Calculated properties

When rhombohedral Ba2AuP (R3m, No. 160) is calculated with r2SCAN meta-GGA (remark: doubtful), the reciprocal of the direction-averaged inverse hole effective mass is 4.714 mₑ. When ZnAl2SnN4 (I-4) is calculated with r²SCAN+D3(BJ), the reciprocal of the direction-averaged inverse hole effective mass is 0.599 mₑ. When monoclinic BaPbS2 (Pm, No. 6) is calculated with GLLB-SC, the reciprocal of the direction-averaged inverse hole effective mass is 0.502 mₑ. We ran r²SCAN+D3(BJ)-ATM on orthorhombic SrYAgSeTe2 (Cmcm, No. 63) and found that its reciprocal of the direction-averaged inverse hole effective mass is 0.339 mₑ. We ran WC on monoclinic YAgPb2S4 (P2/m, No. 10) (remark: doubtful) and found that its reciprocal of the direction-averaged inverse hole effective mass is 0.331 mₑ. We ran v2-sregTM on Mg2GeO4 (P-3m1) and found that its reciprocal of the direction-averaged inverse hole effective mass is 7.684 mₑ. We ran r2SCAN meta-GGA on orthorhombic CdBe3S3Se (Pmm2, No. 25) and found that its reciprocal of the direction-averaged inverse hole effective mass is 0.535 mₑ. We ran DFT-LDA on rhombohedral CdAl4As4S (R3m, No. 160) and found that its reciprocal of the direction-averaged inverse hole effective mass is 0.272 mₑ. When orthorhombic AlGa4N3O3 (Pmm2, No. 25) is calculated with DFT (PBEsol) (remark: doubtful), the reciprocal of the direction-averaged inverse hole effective mass is 1.994 mₑ. We ran r2SCAN meta-GGA on rhombohedral BeZn3STe3 (R3m, No. 160) and found that its reciprocal of the direction-averaged inverse hole effective mass is 0.274 mₑ. When trigonal KAsS2 (P-3m1, No. 164) is calculated with BEEF-vdW, the reciprocal of the direction-averaged inverse hole effective mass is 1.052 mₑ, the GH is 26.90 GPa, the polycrystalline Young's modulus (Hill) is 66.79 GPa, the elastic stiffness c11 is 80.43 GPa and the elastic stiffness c12 is 24.35 GPa. When orthorhombic CdPb4S2Se3 (Imm2, No. 44) is calculated with DFT (PBEsol) (remark: doubtful), the reciprocal of the direction-averaged inverse hole effective mass is 0.667 mₑ.